DFT results

- TiCuAl in P-6m2, hexagonal: LDA D(E) averaged from about 0.2 eV below to about 0.2 eV above EF 0.826 states/eV per atom, mean carrier speed at the Fermi energy 2.870 10⁵ m/s
- YAl in Cmcm, orthorhombic: rev-vdW-DF2 D(E) averaged from about 0.2 eV below to about 0.2 eV above EF 1.172 states/eV per atom, mean carrier speed at the Fermi energy 2.703 10⁵ m/s
- Ir4Cu (101) in I4/m, tetragonal, 6.4-Å-thick slab: r2SCAN D(E) averaged from about 0.2 eV below to about 0.2 eV above EF 1.095 states/eV per atom
- BaPdZn2 in Cmcm: HSE06 D(E) averaged from about 0.2 eV below to about 0.2 eV above EF 0.395 states/eV per atom
- SrPd4Bi2, (001) thin film, around 11 Å in thickness, indices relative to the ordered structure's axes: PBEsol D(E) averaged from about 0.2 eV below to about 0.2 eV above EF 0.657 states/eV per atom
- Rb2AcOsO6 in Fm-3m, cubic: HSE06 D(E) averaged from about 0.2 eV below to about 0.2 eV above EF 0.427 states/eV per atom
- Sr3IrN3 (0001) in P63/m, hexagonal, 5.2-Å-thick slab: PBEsol D(E) averaged from about 0.2 eV below to about 0.2 eV above EF 1.006 states/eV per atom
- ScIrCoIn (110) in F-43m, cubic, 4.4-Å-thick slab: r²SCAN+SOC (remark: doubtful) D(E) averaged from about 0.2 eV below to about 0.2 eV above EF 0.609 states/eV per atom
- Sc5MnCu4 (110) in P4/mmm, tetragonal, 4.5-Å-thick slab: HSE06 D(E) averaged from about 0.2 eV below to about 0.2 eV above EF 0.572 states/eV per atom, electron spin polarization in an energy window around EF 4.30 %, maximum site-projected spin moment 4.053 Bohr magnetons
- eta-AuSn4 (010) in Ccce, orthorhombic, 17.6-Å-thick slab: r2SCAN (remark: doubtful) D(E) averaged from about 0.2 eV below to about 0.2 eV above EF 0.471 states/eV per atom
- VMoNbS6 in Cm, sheet, 2 layers: optB88-vdW D(E) averaged from about 0.2 eV below to about 0.2 eV above EF 0.400 states/eV per atom
- Co3Ga2Al in P4/mmm, tetragonal: r2SCAN D(E) averaged from about 0.2 eV below to about 0.2 eV above EF 0.539 states/eV per atom
- MnIr5 (010) in Cmmm, orthorhombic, 5.7-Å-thick slab: HSE06 D(E) averaged from about 0.2 eV below to about 0.2 eV above EF 0.659 states/eV per atom, electron spin polarization in an energy window around EF 22.17 %, maximum site-projected spin moment 3.760 Bohr magnetons
- Ni2AgIn2 (0001) in P-3m1, trigonal, 10.4-Å-thick slab: HSE06 D(E) averaged from about 0.2 eV below to about 0.2 eV above EF 0.415 states/eV per atom
- Rh4CoGa5 in P4/mmm, tetragonal: PBEsol D(E) averaged from about 0.2 eV below to about 0.2 eV above EF 0.346 states/eV per atom, electron spin polarization in an energy window around EF 5.23 %, Voigt–Reuss–Hill shear modulus 80.85 GPa, aggregate Young's modulus Y (VRH) 214.8 GPa, stiffness matrix element C11 300.5 GPa, stiffness matrix element C12 164.1 GPa
- YNiZn3 (010) in P21/m, monoclinic, 4.0-Å-thick slab: r2SCAN D(E) averaged from about 0.2 eV below to about 0.2 eV above EF 0.527 states/eV per atom
- Ir2Ni, (001) thin film, around 12 Å thick, {110} surface in the parent cubic setting: rev-vdW-DF2 D(E) averaged from about 0.2 eV below to about 0.2 eV above EF 1.492 states/eV per atom
- TaPdZn2 (110) in P4/mmm, tetragonal, 10.1-Å-thick slab: MS-PBEl D(E) averaged from about 0.2 eV below to about 0.2 eV above EF 0.578 states/eV per atom
- SrLa2Cu6 in P6/mmm, (10-10) surface, 6.4 Å film: r2SCAN D(E) averaged from about 0.2 eV below to about 0.2 eV above EF 0.849 states/eV per atom
- Ni2AuSn4 (10-11) in R-3m, rhombohedral, 7.2-Å-thick slab: PBEsol D(E) averaged from about 0.2 eV below to about 0.2 eV above EF 0.430 states/eV per atom
- Ag5Cu4 (10-10) in P31m, trigonal, 16.5-Å-thick slab: PBEsol D(E) averaged from about 0.2 eV below to about 0.2 eV above EF 0.291 states/eV per atom
- Ge2Te3 in R-3m, rhombohedral: rev-vdW-DF2 D(E) averaged from about 0.2 eV below to about 0.2 eV above EF 0.617 states/eV per atom
- Au2Cu2Sn3Bi in P3m1, trigonal: LDA D(E) averaged from about 0.2 eV below to about 0.2 eV above EF 0.406 states/eV per atom
- LaIrAuAl5 in Imm2, (100) surface, 10.3 Å film: mTASK D(E) averaged from about 0.2 eV below to about 0.2 eV above EF 0.363 states/eV per atom
- ZrNbW2N4 in P-6m2, (11-20) surface, 5.9 Å film: vdW-DF-cx D(E) averaged from about 0.2 eV below to about 0.2 eV above EF 0.600 states/eV per atom
- Ir2In5 (001) in C2/c, monoclinic, 7.6-Å-thick slab: r2SCAN D(E) averaged from about 0.2 eV below to about 0.2 eV above EF 0.425 states/eV per atom
- Au2Ag3, (0001) thin film, around 12 Å thick, {111} surface in the parent cubic setting, substitutional Li on the outermost Ag sites: TASK D(E) averaged from about 0.2 eV below to about 0.2 eV above EF 0.320 states/eV per atom
- SrLaO4 (010) in Cm, monoclinic, 6.1-Å-thick slab: HISS D(E) averaged from about 0.2 eV below to about 0.2 eV above EF 0.644 states/eV per atom
- CaMgAuAl (001) in C2/m, monoclinic, 22.7-Å-thick slab: PBEsol (remark: doubtful) D(E) averaged from about 0.2 eV below to about 0.2 eV above EF 0.509 states/eV per atom
- Y5AuTe4 (001) in I4/m, tetragonal, 9.1-Å-thick slab: HSEsol D(E) averaged from about 0.2 eV below to about 0.2 eV above EF 0.493 states/eV per atom
- SrCu2Sn (10-10) in P63/mmc, hexagonal, 7.6-Å-thick slab: HSE06 (remark: doubtful) D(E) averaged from about 0.2 eV below to about 0.2 eV above EF 0.316 states/eV per atom
- PdSnSe2, (11-20) thin film, approximately 8 Å thick, indexed in the ordered unit cell, with Ge on the outermost Sn sites: HSE06 D(E) averaged from about 0.2 eV below to about 0.2 eV above EF 0.389 states/eV per atom